Computed values

Q: What does PBEsol on HSE06 geometries give for Y on Zr's site next to interstitial H in monoclinic ZrO2 [P21/c] (charge -1, spin 1/2, about C1 symmetry, nucleus: Zr with 7 O at 2.05 to 2.29 Å, 5.7 Å from the atom with the most spin) (remark: not checked against measurements; this charge is never the stable one)?
A: The quadrupole coupling eQVzz/h of ⁹¹Zr is -24.8 MHz.